* gaseous TaH2F, name: fluorodihydridotantalum: ωB97M-V without VV10//ωB97X-D3(BJ) (remark: not checked against measurements) mean static electronic polarisability 7.61 Å3